DFT results

Hf2Ni2AlAs (hafnium nickel aluminum arsenide) (#122) / r2SCAN+rVV10 (remark: doubtful: the result may have an error that comes from the set-up or the analysis) / m_e* 0.63 m0
Pt-Ag compound PtAg3 (#194), P63/mmc before relaxation / HSE06 hybrid DFT / bulk elastic modulus 103 GPa
CdGa4Sb4Se (R3m), +1.6% biaxial strain in the (0001) plane, other dimensions held / r2SCAN meta-GGA / calculated band gap 0.2 eV
Nb2C (P-3m1) / AM05 / average DOS within approximately ±0.2 eV of the Fermi level 0.497 states/eV per atom / average v_F 2.921 10⁵ m/s
Sc-Ti-Pd compound ScTiPd (#189) / PET-OMat-S (machine-learned potential) / bulk elastic modulus 104 GPa
TaVGe (tantalum vanadium germanide) (#74), -2.4% axial strain in the [100] direction / MS0 / average DOS within approximately ±0.2 eV of the Fermi level 0.625 states/eV per atom
Re-Fe compound Re7Fe (#225), same cell size and shape as Mn7Fe / GGA-PBEsol / average DOS within approximately ±0.2 eV of the Fermi level 0.597 states/eV per atom / Hill-averaged shear modulus G_H 451.9 GPa / VRH Young's modulus 1211 GPa / C11 1631 GPa / C12 1070 GPa / C44 622.0 GPa
Sr2AgO2Br (#166) / DD-r2SCANH / strong-absorption edge at α = 10 × 10⁴ cm⁻¹ 5.410 eV / reflectance R at λ = 589 nm 8.694 % / n(589 nm) 1.836 / optical constant k at λ = 589 nm 0.000 / n(193 nm) 1.690 / optical constant k at λ = 193 nm 0.435
CuAgSc2S3Te (#8) / MACE-MPA-0+D3(BJ) (machine-learned potential) (remark: without LO-TO splitting) / ω_max(Γ) 358 1/cm
ZnN3 (zinc nitride) (#14), same cell size and shape as HgN3 / revM06 (remark: doubtful: a control may not isolate what it is meant to, or may not be quite as described) / calculated minimum direct band gap 4.915 eV
Ti-Co-Al-Cu compound Ti2Co4AlCu (#123), under 10 GPa pressure / GGA-PBEsol / average DOS within approximately ±0.4 eV of the Fermi level 0.412 states/eV per atom
Mg-Ti-Fe compound MgTi3Fe8 (#160) / GGA-PBEsol (remark: doubtful) / E_f -0.2 eV atom⁻¹
Ba2AlSbO6 (#225) / MS2 (remark: doubtful: it includes the strain energy of another functional's geometry) / E_f -2.5 eV atom⁻¹
ordered Ti0.25Zr0.75S1.5Se0.5 (#166) / r2SCANh / calculated minimum direct band gap 0.619 eV
ordered Zn0.75Hg0.25Se (#25) / r2SCAN meta-GGA / orientationally averaged effective hole mass (harmonic average) 0.241 m0
La2MnCo3P4 (lanthanum manganese cobalt phosphide) (#115) / r2SCAN meta-GGA / bulk elastic modulus 143 GPa
MgAg2SiTeSe3 (Cm) / GGA-PBEsol / mean atomic volume 26 A^3/atom
Ti3HfC3 (titanium hafnium carbide) (#63) / GGA-PBEsol / average DOS within approximately ±0.4 eV of the Fermi level 0.397 states/eV per atom / Hill-averaged shear modulus G_H 141.3 GPa / VRH Young's modulus 347.1 GPa / Poisson's ratio (Voigt–Reuss–Hill average) 0.228 / longitudinal wave speed c_L in a polycrystal 7.478 km/s / transverse elastic wave velocity in the polycrystal 4.437 km/s
Pb2OPo (P4/nmm) / PET-MAD-S 1.6 (machine-learned potential) / lowest zone-center optical phonon frequency (negative if imaginary) -135.7 1/cm
Hf2MoSi2 (C2/m) / PET-OMat-S (machine-learned potential) / lowest zone-center optical phonon frequency (negative if imaginary) 65.70 1/cm
ordered MnAl1.5Ga1.5 (#21), biaxial ε_∥ = -1.2%, (001) plane / PET-OMat-S (machine-learned potential) / mean atomic volume 14 A^3/atom
SiS (#36), +2.25% axial strain in the [100] direction / HSE06+D3(BJ) (remark: doubtful: the cells may differ in a second way, such as a distortion that only some of them made, so their differences needn't come from the stated change) / calculated minimum direct band gap 0.777 eV
Ag-Ru compound AgRu (#123) / WC (remark: doubtful) / magnetic moment 0.0 μB per atom
Zr2NiSi3 (zirconium nickel silicide) (#69) / vdW-DF2 / mean atomic volume 17 A^3/atom
Rb2AuCuTe2 (rubidium gold copper telluride) (#12) / GGA-PBEsol / transverse elastic wave velocity in the polycrystal 0.881 km/s / Θ_D (elastic) 87.94 K
Sc3Ru2Zn4 (C2/m) / r2SCAN meta-GGA / average DOS within approximately ±0.2 eV of the Fermi level 0.437 states/eV per atom / Hill-averaged shear modulus G_H 36.31 GPa / VRH Young's modulus 97.98 GPa / Poisson's ratio (Voigt–Reuss–Hill average) 0.349 / longitudinal wave speed c_L in a polycrystal 4.850 km/s / transverse elastic wave velocity in the polycrystal 2.334 km/s
CaCuFeGe2 (calcium copper iron germanide) (#119) / GGA-PBEsol (remark: not the ground state) / average DOS within approximately ±0.2 eV of the Fermi level 0.699 states/eV per atom / spin polarisation near the Fermi level -30.47 % / max. atomic spin moment m_s 1.973 Bohr magnetons / E_MCA/V (easy axis positive) -1.341 MJ/m³ / orbital magnetic moment μ_L of the most magnetic species 0.068 Bohr magnetons
Ni-Au-Pd-Al compound NiAuPd3Al (#187), same cell size and shape as NiAuPd3In / PBEsol+SOC / average DOS within approximately ±0.2 eV of the Fermi level 0.569 states/eV per atom
TiInBr6 (R-3) / r2SCAN meta-GGA / E_f -1.3 eV atom⁻¹
CsCl-type CoGa / vdW-DF3-opt2 / average DOS within approximately ±0.2 eV of the Fermi level 0.724 states/eV per atom / average v_F 2.597 10⁵ m/s
LiCoCl3 (lithium cobalt chloride) (#36), ferromagnetic order / r2SCAN+rVV10 / magnetic moment 0.6 μB per atom
K3Ag2AuAs2 (potassium silver gold arsenide) (#12) / r2SCAN meta-GGA / mean atomic volume 28 A^3/atom